Calculations on TaLaSiO6 in C2/c with GGA-PBE yield a formation energy of -3.06 eV atom⁻¹.

In experiments on LiHS (phase not stated), the formation enthalpy is -254.4 kJ/mol. With GGA-PBE, we obtain for lithium hydrosulfide in Pmc2_1 a formation energy of -0.78 eV atom⁻¹.

Calculations on BiPbO2F in C2/m with r²SCAN yield a formation energy of -1.66 eV atom⁻¹.

Calculations on CuTa2NbS6 (copper tantalum niobium sulfide) in P6_322 (no spin) with r2SCAN+rVV10 yield a formation energy of -1.14 eV atom⁻¹.

Calculations on CoFe2Se4 (cobalt iron selenide) in Pban with r²SCAN yield a formation energy of -0.35 eV atom⁻¹.

Calculations on UPS in P4/nmm with r2SCAN+rVV10 yield a formation energy of -1.47 eV atom⁻¹.

Calculations on GaSrGeH in P3m1 with r²SCAN yield a formation energy of -0.59 eV atom⁻¹.

With HSE06+D3, we obtain for alpha-bismuth monoiodide a formation energy of -0.30 eV atom⁻¹.

Calculations on CaIn2P2 in P63/mmc with r2SCAN+rVV10 yield a formation energy of -0.77 eV atom⁻¹.

Calculations on K2NiSb2 (potassium nickel antimonide) in Cmmm with r²SCAN yield a formation energy of -0.33 eV atom⁻¹.

With r²SCAN, we obtain for URuGe in P-62m a formation energy of -0.54 eV atom⁻¹.

With r²SCAN, we obtain for Al3B2P5O20 in I-4 a formation energy of -2.67 eV atom⁻¹.

Calculations on CsLuSn intermetallic in P4/nmm with r²SCAN yield a formation energy of -0.48 eV atom⁻¹.

Calculations on Ba3In2P4 in C2/c with r²SCAN yield a formation energy of -1.02 eV atom⁻¹.

With r2SCAN+U+rVV10, we obtain for NaMnF4 (sodium manganese fluoride) in P2_1/c a formation energy of -2.91 eV atom⁻¹.

With r2SCAN+rVV10, we obtain for LaGdN6H12 in R-3 a formation energy of -0.65 eV atom⁻¹.

With r2SCAN+rVV10, we obtain for KTaS3 (potassium tantalum sulfide) in Cmcm a formation energy of -1.29 eV atom⁻¹.

With r²SCAN, we obtain for CsTl4F5 (cesium thallium fluoride) in C2/m a formation energy of -2.04 eV atom⁻¹.

Calculations on Co3InC (cobalt indium carbide) in Pm-3m with GGA-PBE yield a formation energy of 0.01 eV atom⁻¹.

With r²SCAN, we obtain for Au2HgIn3 intermetallic in Pn-3m a formation energy of -0.23 eV atom⁻¹.

With r2SCAN+U, we obtain for MnFeTi2O6 (manganese iron titanium oxide) in P1 a formation energy of -2.72 eV atom⁻¹.

With r²SCAN, we obtain for metaarsenic acid in P1 a formation energy of -1.15 eV atom⁻¹.

With r²SCAN, we obtain for Cs3Mn2Fe4As6 (cesium manganese iron arsenide) in Fmmm a formation energy of -0.49 eV atom⁻¹.

Calculations on MgV4O5 (magnesium vanadium oxide) in I4/mmm with r²SCAN yield a formation energy of -2.35 eV atom⁻¹.